Task: estimate the LC-ωPBE-D3(BJ)/SMD//B3LYP-D4 result for the aqueous reaction HF + SiH2(OH)(SbH2) → SiH2F(OH) + SbH3 (undissociated molecules at 1 mol/L in pure water, no explicit solvent) (remark: checked against only a few measurements; the continuum hydrates HF too weakly).
Answer: Δ_rG(25 °C) -110.1 kJ mol⁻¹

Q: What does r2SCAN give for Al-terminated C2/m CuAl(001) with one adsorbed N atom per cell (cut with its top layer 0.22 Å above the next (Al) layer, termination variant 1, 146 Å² surface cell, cell with β = 125°) (remark: the bare face reconstructs in this cell)?
A: The d_Al-N (mean, added atom–substrate bonds) is 1.94 Å.